{"compound": "gaseous ethanethiol (EtSH)", "system": "S atom (bonded to H and C), isolated gas-phase molecule", "method": "all-electron r²SCAN ΔSCF on r²SCAN+rVV10 geometries", "S 2p3/2 core-level shift with respect to S bound to 2 H atoms in gaseous H2S [eV]": -1.02}
{"compound": "amorphous In-Ga-Zn-O (In:Ga:Zn = 3:1:1)", "system": "O atom (bonded to 2 In and 2 Zn; 3.07 Å from the defect) at interstitial H (charge -1; as a hydroxyl; nearest metals In at 2.3 Å, Zn at 2.3 Å, Zn at 2.6 Å, In at 2.7 Å and In at 2.8 Å)", "method": "HSE06 on r²SCAN geometries", "remark": "such values missed their lab check; a learned potential made the glass; it may ionize in a larger cell; metals trap two of the electrons, and in HSE06 such forms are almost never as stable as charge +1", "¹⁷O quadrupole coupling C_Q (eQV_zz/h) [MHz]": 4.42}
{"compound": "fluorinated (0001)-oriented alpha-phase Al2O3, fluorine areal density 10.2×10¹⁴ cm⁻²", "system": "ligand transfer F* + SiCl(CH3)3 → Cl* + SiF(CH3)3, which hands Cl to a top Al atom (originally bonded to 2 O and 2 F), surface area of 1.37 nm² per cell", "method": "ωB97M-V//r²SCAN+rVV10", "remark": "r2SCAN+rVV10 missed its lab check on barriers; the starting site has a lower form", "energy barrier from the adsorbed state [eV]": 0.47, "apparent activation barrier relative to the separated reactants [eV]": -0.39, "barrier for the reverse step, starting from the adsorbed products [eV]": 0.76}
{"compound": "Al3Zr", "space_group": "No. 139", "system": "isolated 1.08 nm thick (001) slab, D0_23 structure, 7-layer slab, both surfaces Al-terminated, cut plane 2.14 Å above the next mixed Al/Zr layer", "method": "PBEsol on rescaled r²SCAN geometries", "remark": "not checked against measurements", "E − E_bulk per atom (0 K, μ of excess atoms set to that of metallic Al) [eV/atom]": 0.281, "excess energy per unit nominal surface area at 0 K with metallic aluminum as the reference for surplus atoms [J/m^2]": 1.42}
{"compound": "O-decorated Σ3 (112)[1-10] coherent twin boundary of bcc W", "system": "interstitial dopant, areal concentration 1.36×10¹⁸ m⁻²", "method": "r²SCAN + Landauer transport", "remark": "this method missed its lab check on pure metals' clean boundaries; the functionals differ widely on the added resistance; may not be converged", "added area-specific resistance vs. the undoped boundary [fΩ m²]": 0.104, "areal resistance [fΩ m²]": 1.10, "mean probability of electron backscattering at the interface [%]": 48.0, "conductance per area from the Landauer formula [×10¹⁵ S/m²]": 0.4364}
{"compound": "CO on Al/Ir-terminated IrAl(110) in the presence of preadsorbed iodine (4.9 × 10¹⁴ atoms/cm²)", "system": "in-plane cell area 1.02 nm²", "method": "rev-vdW-DF2", "Bader charge on the adsorbate (net) [e]": -0.20, "work function change upon adsorption, ΔΦ [eV]": 0.24, "highest harmonic vibrational frequency of the adsorbate [cm⁻¹]": 1983}
{"compound": "TiN", "space_group": "Fm-3m", "system": "A step (close-packed, with a square microfacet) on the Ti-ended (111) surface, unreconstructed, one layer high, from the vicinal (223) surface with terraces 12.0 Å wide, second lowest-energy edge termination in PBEsol at midway chemical potentials, whose least coordinated atom is Ti with 3 neighbours, with 0.33 more N atoms per period than the crystal and its terraces would have", "method": "LDA on rescaled PBEsol geometries", "remark": "such dipoles came out smaller than the few measured ones", "dipole moment per step-edge period μ_step (positive for a work function decrease) [D]": 0.422}
{"compound": "protolytic elimination of HCl from Sn(NH2)Cl + NH3 to form Sn(NH2)2 in the gas phase", "method": "CCSD(T)//ωB97X-D3(BJ)", "reaction enthalpy ΔHr (298 K) [kJ/mol]": 97.3}